Computed values

Crystal	System	Functional	Remark	Result
amorphous HfO2 with 6.7 OH per nm²	reaction O-H* + HfCpCl3 → O-Hf(C5H5)Cl2* + HCl (HfCpCl3 = trichloro(cyclopentadienyl)hafnium) at a full inhibitor layer of acetylacetone (enol) (bound by Hacac + OH* → C5H7O2* + H2O; 3.3 per nm²), 1.19 nm² cell, gas at 10 Pa	transition-state theory on HSE06-D3(BJ)//r2SCAN+rVV10	not checked against measurements; a surface atom is drawn up, over an unknown barrier; an unconfirmed saddle; one patch of a glass that a learned potential made; with estimated vibrations	log10 of the site-normalised net rate (s⁻¹) at 150 °C, parallel reactions not considered -21.4; log10 of the site-normalised net rate (s⁻¹) at 250 °C, parallel reactions not considered -17.9; log10 of the site-normalised net rate (s⁻¹) at 350 °C, parallel reactions not considered -15.5
non-crystalline SiO₂ with 4.1 surface OH groups per square nanometer	reaction O-H* + Ta(NtBu)(NMe2)3 → O-Ta(NHtBu)(NMe2)3* (Ta(NtBu)(NMe2)3 = (tert-butylimido)tris(dimethylamido)tantalum) at a full inhibitor layer of (dimethylamino)trimethylsilane (bound by SiMe3(NMe2) + H* → SiC3H9* + C2H7N; 2.8 per nm²), 1.45 nm² slab cell, gas phase at 10 Pa	transition-state theory on HSE06-D3(BJ)//r2SCAN+rVV10	not checked against measurements; one patch of a glass that a learned potential made; the product can fall back, so it assumes a further step that takes 1 s; the slab has a lower form; with estimated vibrations	log10 of the site-normalised net rate (s⁻¹) at 150 °C, parallel reactions not considered -33.2; log10 of the site-normalised net rate (s⁻¹) at 250 °C, parallel reactions not considered -30.2; log10 of the site-normalised net rate (s⁻¹) at 350 °C, parallel reactions not considered -28.1
bare W(110) slab	reaction CHO2* + H2O → HCOOH + OH* at a full inhibitor layer of HCOOH (bound by HCOOH → CHO2* + ½ H2; 7.4 per nm²), 1.48 nm² slab cell, gas phase at 10 Pa	transition-state theory on optB88-vdW//r2SCAN+rVV10	r2SCAN+rVV10 missed its lab check on layers' densities and losses; the loss may only thin the layer	log10 of the site-normalised net rate (s⁻¹) at 150 °C, parallel reactions not considered -7.7; log10 of the site-normalised net rate (s⁻¹) at 250 °C, parallel reactions not considered -5.0; log10 of the site-normalised net rate (s⁻¹) at 350 °C, parallel reactions not considered -3.1; log10 of the site-normalised net rate (s⁻¹) at 450 °C, parallel reactions not considered -1.8
bare Ru(0001)	reaction Ru(tmm)(CO)3 → C7H5O3Ru* + H* (by C-H scission; Ru(tmm)(CO)3 = tricarbonyl(trimethylenemethane)ruthenium) at a full inhibitor layer of pinacolborane (bound by HBpin → BC6H12O2* + ½ H2; 2.5 per nm²), 1.57 nm² cell, gas at 10 Pa	transition-state theory on rev-vdW-DF2//r2SCAN+rVV10	not checked against measurements; assumes that the H is carried off; from a constrained structure, not a true saddle; the inhibitors move aside, over an unknown barrier; the top may be a constrained point on the way into the layer; with estimated vibrations	log10 of the site-normalised net rate (s⁻¹) at 150 °C, parallel reactions not considered -21.9; log10 of the site-normalised net rate (s⁻¹) at 250 °C, parallel reactions not considered -18.0; log10 of the site-normalised net rate (s⁻¹) at 350 °C, parallel reactions not considered -15.4
bare TiN(100)	reaction [C6H6O3P]* + Ru(tmm)(CO)3 → [C6H6O3P]Ru(tmm)(CO)2* + CO (Ru(tmm)(CO)3 = tricarbonyl(trimethylenemethane)ruthenium) at a full inhibitor layer of phenylphosphonic acid (bound by PhPO3H2 → PC6H6O3* + ½ H2; 4.5 per nm²), 1.78 nm² cell, gas at 10 Pa	transition-state theory on rev-vdW-DF2//r2SCAN+rVV10	not checked against measurements; from a constrained structure, not a true saddle; its electronic state is in doubt; the final products' energy is unknown; with estimated vibrations	log10 of the site-normalised net rate (s⁻¹) at 150 °C, parallel reactions not considered -67.8; log10 of the site-normalised net rate (s⁻¹) at 250 °C, parallel reactions not considered -55.3; log10 of the site-normalised net rate (s⁻¹) at 350 °C, parallel reactions not considered -46.8
bare Cu(111) slab	reaction HfCl4 → HfCl3* + Cl* at a full inhibitor layer of CF3C2H4SH (bound by CF3C2H4SH → C3H4SF3* + ½ H2; 6.1 per nm²), 1.48 nm² slab cell, gas phase at 10 Pa	transition-state theory on r2SCAN+rVV10	not checked against measurements; a higher saddle may lie on the way; a surface atom is drawn up, over an unknown barrier; an unconfirmed saddle; the product can fall back, so it assumes a further step that takes 1 s; with estimated vibrations	log10 of the site-normalised net rate (s⁻¹) at 150 °C, parallel reactions not considered -45.0; log10 of the site-normalised net rate (s⁻¹) at 250 °C, parallel reactions not considered -38.7; log10 of the site-normalised net rate (s⁻¹) at 350 °C, parallel reactions not considered -34.4
bare Mo(110) slab	reaction [O]* + Ru(tmm)(CO)3 → [O]Ru(tmm)(CO)2* + CO (Ru(tmm)(CO)3 = tricarbonyl(trimethylenemethane)ruthenium) at a full inhibitor layer of acetic acid (bound by AcOH → C2H3O* + O* + ½ H2; 3.9 per nm²), less one molecule per cell,, 1.54 nm² slab cell, gas phase at 10 Pa	transition-state theory on optB88-vdW//r2SCAN+rVV10	not checked against measurements; from a constrained structure, not a true saddle; the product can fall back, so it assumes a further step that takes 1 s; the top may be a constrained point on the way into the layer; with estimated vibrations	log10 of the site-normalised net rate (s⁻¹) at 150 °C, parallel reactions not considered -2.3; log10 of the site-normalised net rate (s⁻¹) at 250 °C, parallel reactions not considered -4.7; log10 of the site-normalised net rate (s⁻¹) at 350 °C, parallel reactions not considered -4.2